Compound	Case	Theory	Remark	d_min(Cl_molecule–Ti_surface) [angstrom]	Bader net charge of the adsorbate [e]
clean TiN(100)	chlorotrimethylsilane adsorbed, lateral cell area: 1.16 nm²	r2SCAN+rVV10	its electronic state is in doubt	2.80	-0.05